Simulation summary

Compound & Symmetry & System & Method & Result \\
\hline
K2PtS2 & Immm & (010) surface, 10.3 Å film & PBE & E_vac − E_CBM 3.77 eV \\
Mo2S2SeTe & - & Fe substituting for Mo (next to 3 S, 2 Se and 1 Te) in a sheet, 25% Fe & PBEsol & total spin moment per cell 2 μ_B; largest atomic spin magnetic moment 1.736 μ_B \\